Calculated properties

According to rev-vdW-DF2, the reaction Ni(Me-amd)* → Ni* + Me-amd* on Al-terminated NiAl(100) (Me-amd: N,N'-dimethylacetamidinate) (remark: an earlier saddle may be higher) has a breaking Ni-C bond distance at the TS of 2.56 angstrom, an imaginary frequency of the transition state (magnitude, rigid slab) of 72 cm^-1, a net Bader charge on the adsorbate in the activated complex of -3.10 e and a change in forward activation energy on including zero-point energy of -0.04 eV. According to BEEF-vdW on rev-vdW-DF2 geometries, an ordered monolayer of the aminosilane C10H17NSi (O-H* + R-SiMe2(NMe2) → O-SiMe2R* + HNMe2, R = phenyl) on hydroxylated wurtzite ZnO(0001), with 5.6 bridging OH per nm² (2.22 molecules/nm², 2 per cell) (remark: not checked against measurements; the polar slab has an unscreened field) has a monolayer formation energy per molecule from the uncoated substrate and the vapor (negative values favorable) of -0.99 eV. At the HSE06 level, an O vacancy near the Al2O3/As-terminated In0.5Ga0.5As(001) interface (1.3 Å into the amorphous Al2O3 from interface 2, the lower As-terminated (001) face of In0.5Ga0.5As against Al2O3, at a site bonded to 3 Al) (remark: one site in one model; one charge is only metastable; includes a wider rearrangement of the stack; not converged with the cell's size; this method missed its lab check; includes rebonding) shows a mass-weighted structural difference between the equilibrium geometries in charge states +1 and 0 of 13.8 amu^½ Å. According to PBEsol on HSE06 geometries, Pt on Mg's site in MgO (Fm-3m) (charge -1, spin 1/2, about D4h symmetry, nucleus: Mg with 6 O at 1.99 to 2.12 Å, 4.23 Å from the atom with the most spin, mean of 4 alike) has a ²⁵Mg NQCC of -4.14 MHz and an integrated spin magnetization in the atom's Voronoi volume of 0.008 electrons. According to HSE06 ΔSCF on r2SCAN geometries, the Ga_Zr–F_i center in monoclinic ZrO2 (charge 0, on the O site with 3 Zr at 2.05 to 2.16 Å, atom: Ga with 5 O at 1.91 to 2.34 Å, part of the defect) (remark: such values missed their lab check, which had only other elements) has a Ga 2p BE shift referenced to the gallium-on-zirconium defect with charge -1 of 0.36 eV. At the r2SCAN+rVV10 level, the band of the Ru-C stretch of CH bonded to two C and Ru (one mode per cell) at the reacting site before the step O-Ru(C5H5)* + HCOOH → O-Ru(O2CH)* + CpH (earlier: RuCp2 binds at O-H and loses Cp as CpH) on α-cristobalite SiO2(101) with 4.9 single silanols per nm² (1.6 nm² cell) (remark: not checked against measurements; less sure, as it couples to atoms that were held) shows an IR band intensity per simulation cell (electric field along the surface normal) of 0.0 km/mol. At the r²SCAN level, the metal atom (of those within 4 Å) whose 1s level changes most at interstitial H (charge +1) in non-crystalline In–Ga–Zn oxide with [In]:[Ga]:[Zn] = 1:1:2 (remark: such values missed their lab check; a learned potential made the glass; some sites include a lasting rearrangement of the glass) shows a largest magnitude of the ⁷¹Ga quadrupole coupling constant C_Q over 11 sites where the metal is Ga of 27.5 MHz and a SD (1σ) of absolute ⁷¹Ga C_Q values (11 Ga sites) of 6.0 MHz. According to r2SCAN ΔSCF on r2SCAN+rVV10 geometries, a C atom (bonded to 3 H and N) of intact adsorbed MeNH2 on clean TiN(100) (0.86 nm⁻² coverage) (remark: its lab check passed, but had no case like this) has a C 1s BE (vs. E_F, one-point calibration to experiment) of 287.29 eV. At the r2SCAN with half a core hole level, an O atom (neighbours Zn at 1.93 Å (which has 4 O), Zn at 2.00 Å (4 O), In at 2.10 Å (5 O), Zn at 2.16 Å (5 O); 2.53 Å from the defect) at an O vacancy (charge +2; the missing O was bonded to 3 In and 2 Zn; nearest metals In at 2.5 Å, In at 2.5 Å, Zn at 2.5 Å, In at 2.6 Å and Zn at 2.7 Å) in amorphous In-Zn oxide (In:Zn = 1:5) (remark: such values missed their lab check; a learned potential made the glass) shows an O K-edge XANES onset shift (same atom, with defect minus without) of -0.70 eV and an O K-edge NEXAFS centroid shift referenced to the same atom without the defect of -0.25 eV. According to HSE06 ΔSCF on r2SCAN+rVV10 geometries, an N atom (bonded to 2 H and C, and to Ga of the surface; donating an H bond to O) of intact adsorbed aniline on bare β-Ga2O3(010) (coverage 0.73 per nm²) (remark: not checked against measurements; the surface is metastable, as it has a lower form) has a shift in nitrogen 1s binding energy from that of nitrogen bonded to 2 H and C in gaseous aniline of 0.96 eV. According to rev-vdW-DF2, the TS for H hopping inward at Co(0001) in its ferromagnetic state (14.7 at./nm² of adsorbed H (7 per simulation cell), path linking the weakest-bound atom's most stable surface and subsurface (to 2.15 Å depth) sites, others as surface spectators) (remark: the saddle leads to a state with another adatom moved) has a H height above the topmost atoms of the clean surface of -0.21 angstrom, a distance between H and the closest Co atom of 1.56 angstrom, a shortest distance from this hydrogen atom to another hydrogen atom of the layer of 2.73 angstrom, a q_Bader(H) of -0.27 e and a slab magnetic moment change of -2.6 μB. According to CCSD(T)//ωB97X-D3(BJ), the gas-phase abstraction ReCl5 + CH3 → ReCl4 + CH3Cl (remark: the same calculation in ωB97M-V missed its lab check on activation energies; strong spin-orbit coupling is left out; its basis overbinds saddles with such heavy atoms, so the barrier is probably too low) has an enthalpy of activation at 298 K relative to the separated reactants on the quartet path of 12.2 kJ mol⁻¹. According to PBEsol, W_1 on Pt(100) (remark: the same calculation in r2SCAN+rVV10 missed its lab check on barriers; the adatom is metastable, as it's lower once it enters or rearranges the surface; it may sink or react before it hops) has a hopping diffusion barrier E_hop along the lowest-barrier direction of 2.304 eV and an exchange diffusion barrier with a surface atom of 0.008 eV. According to PBEsol, the band of the Ge-H stretch of GeH bonded to three Ge (one mode per cell) at the reacting site after the step SiH3CH3(g) → SiH2CH3* + H* (at the two atoms of one dimer (bare Ge and bare Ge)) on clean (2 × 1) Ge(001) surface (2.6 nm² per periodic cell) (remark: the product may have lower forms) has a harmonic vibrational frequency of 1974 cm^-1. According to RPBE on r2SCAN+rVV10 geometries, a shorted capacitor with a tetragonal PbTiO3 (001) ferroelectric layer (P4mm) on SrRuO3(001) with SrO termination and under Ir(001) (17 cation planes with TiO2 terminal layers, cubic perovskite SrRuO3 plus fcc Ir taking the film's in-plane lattice constant, abrupt single-domain, final polarization downward from spontaneous switching of the opposite starting polarity) (remark: not checked against measurements; carriers spilled into the film in r2SCAN+rVV10, so barriers and fields reflect a pinned band edge, not the interface) has an out-of-plane electric field E_z inside the film (negative if antiparallel to P) of -2.0 MV/cm. At the HSE06 level, the Ca_Al–Y_Al center in alpha-Al2O3 (charge-state-specific ground-state geometry) (remark: the supercell may bias an open shell's anisotropy; not checked against measurements) shows a slope of the defect formation energy versus biaxial strain in the (001) plane (tensile positive) for charge state 0 of -776 meV/%, a lowest slope of formation energy vs. tensile strain among defect orientations, uniaxial stress along [100], charge 0 of -312 meV/% and a rate of change of the formation energy with uniaxial-stress tensile strain along [100], q = 0, highest value over orientations of -245 meV/%. According to r2SCAN with half a core hole, an O atom (neighbours In at 2.08 Å (which has 6 O), In at 2.12 Å (6 O), In at 2.19 Å (6 O)) in amorphous In-Ga oxide (In:Ga = 2:1) (defect-free, quenched sample 8, 1 eV broadening, energy scale calibrated to ZnO's measured peak) (remark: such values missed their lab check; a learned potential made the glass) has an O K-edge absorption onset at a cross section of 0.25 Mb of 531.05 eV, an O K-edge absorption centroid position in the 528–548 eV window of 538.47 eV, an energy of the 1st of 3 peaks in the oxygen K-edge X-ray absorption spectrum of 533.1 eV, an energy of the 2nd of 3 peaks in the O K-edge XANES of 540.7 eV and an O K-edge absorption peak energy (3rd of 3 peaks) of 547.1 eV. According to PBEsol on rescaled r2SCAN geometries, I trapped at a vacancy of Si in TiSi (Pnma, orthorhombic) (I adjacent to 7 Ti and 3 Si) (remark: not checked against measurements; the lowest interstitial has a host atom off its site, which may take a high barrier to reach; in the undisturbed crystal it would dissolve less, bind to vacancies much more strongly and perhaps move faster; the small cell strains the interstitial, raising its energy) has an interstitial I–vacancy binding energy without zero-point correction (positive = attractive) of 6.49 eV and a trapping energy of interstitial iodine at the vacancy (positive if trapping is favourable, including r2SCAN zero-point energy) of 6.49 eV. According to ωB97M-V/SMD//B3LYP-D4, HF-induced Ge–O bond scission in GeF3-OSi(OH)3 (a cluster representing germanium silicate) in water (3 additional H2O treated explicitly, etchant at 1 mol dm⁻³, associative route as a second alternative to the lowest found) (remark: this method missed its lab check; rough, as a constrained structure stands in for a saddle) has a Gibbs free energy barrier at 25 °C (largest rise from the reactants or any preceding minimum) of 42.2 kJ mol⁻¹. At the r²SCAN level, the Se_Si–Se_Si center in diamond cubic Si (Fd-3m, cubic) (charge-state-specific ground-state geometry) shows an Ω_rel for q = +1 with E_F at the valence-band maximum of 10.7 Å^3, a relaxation volume in charge state +1 with the Fermi level at the conduction band minimum of 7.9 Å^3, a ∂E^f/∂ε_biax, (001) plane, tensile ε > 0, q = +1, E_F = VBM of -82 meV/%, a strain sensitivity of the defect formation energy under [110] uniaxial tensile stress, signed minimum over orientations (q = +1, Fermi level at VBM) of -75 meV/% and a formation energy change per unit tensile strain under [110] uniaxial stress, highest value over orientations, q = +1, E_F at the valence band maximum of -2 meV/%. At the r²SCAN level, an Ag_Sn center in rutile SnO2 (total magnetic moment 1 μB for q = 0 and 2 μB for q = -1) (remark: such barriers missed their lab check, and real ones can be far lower) shows an E_b,n (classical, CC diagram, q = 0 before capture) of 0.01 eV, a Marcus barrier for conduction-band electron capture by the 0 charge state of 0.01 eV and a ΔE_b for h⁺ capture (Marcus), initial charge state -1 of 0.01 eV. At the RPBE on rescaled r2SCAN geometries level, a free-standing 0.49 nm diameter [001] nanowire of Cu3Al (Pmmn, orthorhombic) (a shorter than b, 7 atoms per repeat, as Al2Cu5, 300 K, current along the wire) (remark: not checked against measurements; partly reconstructed from the ideal cut; run without spin, though it may be magnetic) shows a ballistic conductance G_b with E_F shifted by -0.2 eV of 1.91 G₀, a ballistic conductance G_b with E_F shifted by -0.1 eV of 1.53 G₀, a ballistic conductance G_b with E_F shifted by +0.1 eV of 3.42 G₀ and a ballistic conductance G_b with E_F shifted by +0.2 eV of 3.02 G₀. At the PBEsol level, the Pd adatom on Si-terminated MnP-type PdSi(100) (ideal cut) (remark: the same calculation in r2SCAN missed its lab check on pure metals' adatoms; its lowest form is Pd on Si's site plus Si adatom; a lower path may exist; a lower form of the defect may exist; may not be converged with the cell's size; another, rearranged cut of this plane is lower; this ideal face wouldn't be stable in equilibrium) shows a migration energy E_m for motion across [010] of 0.63 eV, a total activation energy of diffusion (E_form + E_mig), direction perpendicular to [010], stoichiometric crystal at 300 °C of 1.16 eV, a barrier height for diffusion across [010] (lowest metastable state on the path taken as zero) of 0.56 eV and a relative saddle energy (path ⊥ [010], unreconstructed defect taken as zero) of 0.56 eV. At the HSE06 on r2SCAN+rVV10 geometries level, wurtzite ZnS with 41.7% Mg on the cation sublattice (0 GPa, one Zn28Mg20S48 quasirandom supercell, lowest of the unconstrained ferroelectric switching paths found, 48 formula units) shows a theoretical electronic band gap (at the transition state) of 3.68 eV.